Computed values

- CaAgIn6 (P4/mmm): r²SCAN real part of the dielectric function at 633 nm -12, dielectric loss factor ε″ at 633 nm wavelength 28
- Sc<sub>6</sub>Sn<sub>2</sub>As (scandium tin arsenide) (No. 189): r²SCAN real part of the dielectric function at 633 nm 2.7, dielectric loss factor ε″ at 633 nm wavelength 16
- Ge (No. 139): r²SCAN real part of the dielectric function at 633 nm 21, dielectric loss factor ε″ at 633 nm wavelength 4.8
- CuAs (copper arsenide) (No. 194): r²SCAN real part of the dielectric function at 633 nm -23, dielectric loss factor ε″ at 633 nm wavelength 16
- PrPtSb (P63mc): r²SCAN real part of the dielectric function at 633 nm 4.2, dielectric loss factor ε″ at 633 nm wavelength 18
- ScPdCu (I4mm): r²SCAN real part of the dielectric function at 633 nm 4.6, dielectric loss factor ε″ at 633 nm wavelength 6.7
- Zr-Ru-Al compound Zr<sub>2</sub>RuAl<sub>3</sub> (No. 166): r²SCAN real part of the dielectric function at 633 nm -4.6, dielectric loss factor ε″ at 633 nm wavelength 20
- La-Mg-Ru compound La<sub>2</sub>Mg<sub>2</sub>Ru (No. 15): r²SCAN real part of the dielectric function at 633 nm -0.93, dielectric loss factor ε″ at 633 nm wavelength 19
- Sc2Bi (I4/mmm): r²SCAN real part of the dielectric function at 633 nm 7.3, dielectric loss factor ε″ at 633 nm wavelength 9.0
- RuZn4 (I4/m): r²SCAN real part of the dielectric function at 633 nm 5.0, dielectric loss factor ε″ at 633 nm wavelength 21
- Pt<sub>3</sub>ZnSi<sub>5</sub> (platinum zinc silicide) (No. 15): r²SCAN real part of the dielectric function at 633 nm -3.5, dielectric loss factor ε″ at 633 nm wavelength 10
- V-Fe-Zn compound VFe<sub>2</sub>Zn (No. 123): r²SCAN real part of the dielectric function at 633 nm 5.5, dielectric loss factor ε″ at 633 nm wavelength 35